PBEsol ΔSCF on r²SCAN+rVV10 geometries gives a C atom (in C7H9O2Si; bonded to H and 2 C; one of 5 alike) of the adsorbed product of the step O-SiPh(OMe)2* + H2O → O-SiPh(OH)(OMe)* + MeOH (earlier: SiPh(OMe)3 binds at O-H and loses OMe as MeOH) on α-cristobalite SiO2(101) surface with 4.9 single silanol groups per nm² (θ = 0.61 nm⁻²) (remark: not checked against measurements; the product may have lower forms) a core-level C 1s binding-energy shift (relative to C bonded to H and 2 C in gaseous SiPh(OMe)3, a mean over 2 such atoms) of 0.08 eV.